Calculated properties

Pd$_{2}$FePt$_{3}$Co$_{2}$Ni$_{2}$ (space group I4mm, no. 107) by PBEsol → density 14.06 g/cm3, average nearest-neighbor distance ⟨d$_{NN}$⟩ 2.580 angstrom, unit-cell parameter a 3.746 angstrom, lattice constant c 36.67 angstrom, average distance from Fe to its 8 nearest neighbors 2.560 angstrom, average distance from Pt to its 8 nearest neighbors 2.599 angstrom
SrCaCoMoO6 (space group I-4) by r²SCAN → density 5.303 g/cm3, average nearest-neighbor distance ⟨d$_{NN}$⟩ 2.048 angstrom, unit-cell parameter a 5.413 angstrom, lattice constant c 8.091 angstrom, average distance from Sr to its 12 nearest neighbors 2.775 angstrom, average distance from Ca to its 12 nearest neighbors 2.767 angstrom
Ni2V2O7 (space group C2/c) by r²SCAN (remark: not the ground state) → density 3.834 g/cm3, average nearest-neighbor distance ⟨d$_{NN}$⟩ 1.740 angstrom, unit-cell parameter a 7.523 angstrom, b-axis length 8.085 angstrom, lattice constant c 10.13 angstrom, conventional unit cell angle β 111.4 °
In$_{2}$Ga$_{2}$B$_{4}$As$_{5}$P$_{3}$ (space group P1, no. 1) by PBEsol → density 5.117 g/cm3, average nearest-neighbor distance ⟨d$_{NN}$⟩ 2.139 angstrom, unit-cell parameter a 6.328 angstrom, b-axis length 7.272 angstrom, lattice constant c 7.495 angstrom, ⟨d$_{NN}$⟩ for As 2.109 angstrom
Mn$_{8}$Co$_{10}$NiPd (space group I4/mmm, no. 139) by PBEsol → density 8.887 g/cm3, average nearest-neighbor distance ⟨d$_{NN}$⟩ 2.415 angstrom, unit-cell parameter a 3.952 angstrom, lattice constant c 28.56 angstrom, average distance from Ni to its 8 nearest neighbors 2.539 angstrom, average distance from Pd to its 8 nearest neighbors 2.539 angstrom
Hf2VTa6C6 (space group Immm) by r²SCAN → density 13.12 g/cm3, average nearest-neighbor distance ⟨d$_{NN}$⟩ 2.152 angstrom, unit-cell parameter a 4.366 angstrom, b-axis length 9.510 angstrom, lattice constant c 9.545 angstrom, average distance from Hf to its 4 nearest neighbors 2.259 angstrom
BaSrHfSe4 (space group Pm) by HSE06 → density 5.253 g/cm3, average nearest-neighbor distance ⟨d$_{NN}$⟩ 2.686 angstrom, unit-cell parameter a 7.382 angstrom, b-axis length 7.281 angstrom, lattice constant c 8.909 angstrom, conventional unit cell angle β 108.2 °
Ta$_{2}$Ti$_{2}$Mo$_{5}$ (space group Fmm2, no. 42) by r²SCAN → density 10.65 g/cm3, average nearest-neighbor distance ⟨d$_{NN}$⟩ 2.687 angstrom, unit-cell parameter a 4.565 angstrom, b-axis length 13.43 angstrom, lattice constant c 9.543 angstrom, average distance from Ti to its 14 nearest neighbors 2.959 angstrom
SnSiN$_{2}$ (space group Ima2, no. 46) by r²SCAN → density 5.744 g/cm3, average nearest-neighbor distance ⟨d$_{NN}$⟩ 1.876 angstrom, unit-cell parameter a 5.493 angstrom, b-axis length 7.489 angstrom, lattice constant c 4.915 angstrom, average distance from Si to its 4 nearest neighbors 1.764 angstrom
Al4P2BiAs (space group I-4) by HSE06 → density 4.019 g/cm3, average nearest-neighbor distance ⟨d$_{NN}$⟩ 2.431 angstrom, unit-cell parameter a 5.735 angstrom, lattice constant c 11.40 angstrom, average distance from Bi to its 4 nearest neighbors 2.665 angstrom, average distance from As to its 4 nearest neighbors 2.488 angstrom
Co8Li3ZnGe4 (space group I4/mmm) by r²SCAN → density 7.871 g/cm3, average nearest-neighbor distance ⟨d$_{NN}$⟩ 2.408 angstrom, unit-cell parameter a 5.684 angstrom, lattice constant c 11.08 angstrom, average distance from Zn to its 14 nearest neighbors 2.621 angstrom, average distance from Li to its 14 nearest neighbors 2.626 angstrom
CdHg$_{4}$S$_{5}$ (space group I-4, no. 82) by r²SCAN → density 6.861 g/cm3, average nearest-neighbor distance ⟨d$_{NN}$⟩ 2.559 angstrom, unit-cell parameter a 9.370 angstrom, lattice constant c 5.927 angstrom, average distance from S to its 4 nearest neighbors 2.566 angstrom